Calculated properties

[r2SCAN] LaAlSeS (space group Pm) (remark: doubtful: the cell and its end members may not have kept one structure): energy relative to the composition-weighted average of LaAlSe2 and LaAlS2 in their Pmn21 forms = 11.01 meV/atom